First-principles data

ScNi7 (P-6m2) by optB86b-vdW -> density of states within about 0.4 eV of the Fermi energy 1.382 states/eV per atom, spin polarisation near the Fermi level -34.14 %, largest atomic spin magnetic moment 0.380 μ_B
ScCoIn5 (P4/mmm), Fe substituting for Co, 1 in 4 by r2SCAN (remark: doubtful) -> density of states within about 0.4 eV of the Fermi energy 0.424 states/eV per atom, spin polarisation near the Fermi level -2.42 %, cell spin magnetic moment 1.216 μ_B, largest atomic spin magnetic moment 2.396 μ_B
In2B2As3Sb (Cm), neutral indium vacancy (next to 2 As and 2 Sb), 48-atom cell by N12 -> density of states within about 0.4 eV of the Fermi energy 0.091 states/eV per atom
Co2ZnSn4 (R-3m) by r2SCAN -> density of states within about 0.4 eV of the Fermi energy 0.519 states/eV per atom